{"compound": "Mo (molybdenum)", "space_group": "Im-3m", "system": "gallium atoms randomly occupying molybdenum lattice sites, 3.0 defects per 100 lattice sites", "method": "PBEsol", "g(E_F), electronic density of states per atom at the Fermi level [states/(eV atom)]": 0.56}
{"compound": "CuAl2 (copper dialuminide)", "space_group": "I4/mcm", "system": "tantalum atoms randomly occupying aluminum lattice sites, 11.9 defects per 100 lattice sites, i.e. 18% of the Al sublattice", "method": "LDA on PBEsol geometries", "g(E_F), electronic density of states per atom at the Fermi level [states/(eV atom)]": 0.40}
{"compound": "TaP (tantalum monophosphide)", "space_group": "I41md", "system": "unsupported Ø 1.7 nm nanowire with [100] axial orientation, made, 48 atoms per unit cell, composition Ta24P24", "method": "r2SCAN", "remark": "magnetic here, unlike the bulk, perhaps spuriously", "g(E_F), electronic density of states per atom at the Fermi level [states/(eV atom)]": 0.348}
{"compound": "ScAl", "space_group": "Pm-3m", "system": "freestanding 0.68-nm-thick (111)-oriented thin film, 7-atomic-layer slab with two Al-terminated surfaces", "method": "PBEsol on rescaled r²SCAN geometries", "g(E_F), electronic density of states per atom at the Fermi level [states/(eV atom)]": 0.593}
{"compound": "Ru (ruthenium metal)", "space_group": "P63/mmc", "system": "bromine atoms randomly occupying ruthenium lattice sites, 6.2 defects per 100 lattice sites", "method": "PBEsol", "g(E_F), electronic density of states per atom at the Fermi level [states/(eV atom)]": 0.86}
{"compound": "W2N", "space_group": "I41/amd", "system": "free-standing 0.48 nm diameter [001] nanowire, 12 atoms per repeat, as W8N4", "method": "PBEsol on rescaled r²SCAN geometries", "remark": "functionals differ widely on its moments", "electronic DOS per atom at the Fermi energy (smearing applied, Fermi energy in the bandgap) [states/(eV atom)]": 1.09}
{"compound": "Ni3Al (trinickel aluminide)", "space_group": "Pm-3m", "system": "anti-site disordering, degree of long-range order 0.74 on a scale from 0 (random) to 1 (ordered), ferromagnetic initial guess", "method": "LDA on PBEsol geometries", "remark": "any ferromagnetism of this host is weak, and may not be real", "g(E_F), electronic density of states per atom at the Fermi level [states/(eV atom)]": 1.1, "ΔE per atom with respect to the ideal crystal [eV/atom]": 0.055}
{"compound": "NbAs (niobium monoarsenide)", "space_group": "I41md", "system": "freestanding 0.68-nm-thick (112)-oriented thin film, asymmetric slab of 6 atomic layers, ordered N adlayer (3.2 atoms/nm²) on the Nb-terminated top surface", "method": "PBEsol + non-self-consistent spin-orbit coupling on rescaled r²SCAN geometries", "remark": "functionals differ widely on its moments", "density of states at the Fermi energy per conductor atom [states/(eV atom)]": 0.778}
{"compound": "TaC (tantalum monocarbide)", "space_group": "Fm-3m", "system": "copper atoms randomly occupying tantalum lattice sites, 2.9 defects per 100 lattice sites, i.e. 6% of the Ta sublattice", "method": "PBEsol", "g(E_F), electronic density of states per atom at the Fermi level [states/(eV atom)]": 0.29}
{"compound": "RuAl (ruthenium monoaluminide)", "space_group": "Pm-3m", "system": "germanium atoms randomly occupying aluminum lattice sites, 6.1 defects per 100 lattice sites, i.e. 12% of the Al sublattice", "method": "r²SCAN on PBEsol geometries", "g(E_F), electronic density of states per atom at the Fermi level [states/(eV atom)]": 0.70}
{"compound": "NiAl (nickel monoaluminide)", "space_group": "Pm-3m", "system": "titanium atoms randomly occupying aluminum lattice sites, 2.8 defects per 100 lattice sites, i.e. 6% of the Al sublattice", "method": "PBEsol", "g(E_F), electronic density of states per atom at the Fermi level [states/(eV atom)]": 0.40}
{"compound": "Ta", "space_group": "Im-3m", "system": "randomly placed Pd atoms on Ta sites, 12.0 per 100 lattice sites", "method": "PBEsol", "g(E_F), electronic density of states per atom at the Fermi level [states/(eV atom)]": 0.94}
{"compound": "Os (osmium)", "space_group": "P63/mmc", "system": "freestanding 1.08-nm-thick (0001)-oriented thin film, thickness: 5 atomic layers, adsorbate: F (ordered, top side only), coverage: 7.7 atoms/nm²", "method": "RPBE on rescaled r²SCAN geometries", "density of states at the Fermi energy per conductor atom [states/(eV atom)]": 0.890}
{"compound": "TaN", "space_group": "P-6m2", "system": "free-standing 1.3 nm thick (0001) film, 9 atomic layers, both faces Ta-terminated, with 6.7 O atoms/nm² adsorbed in an ordered layer on the top face", "method": "PBEsol on rescaled r²SCAN geometries", "remark": "a slightly lower magnetic state may exist", "density of states at the Fermi energy per conductor atom [states/(eV atom)]": 0.304}
{"compound": "Ti", "space_group": "P63/mmc", "system": "free-standing 0.93 nm thick (0001) film, 4 atomic layers", "method": "PBEsol on rescaled r²SCAN geometries", "remark": "the relaxation wasn't fully converged; functionals differ widely on its moments", "g(E_F), electronic density of states per atom at the Fermi level [states/(eV atom)]": 1.76}
{"compound": "AuAl2 (purple gold)", "space_group": "Fm-3m", "system": "freestanding 0.42-nm-thick (110)-oriented thin film, 2-layer slab", "method": "PBEsol on rescaled r²SCAN geometries", "g(E_F), electronic density of states per atom at the Fermi level [states/(eV atom)]": 0.345}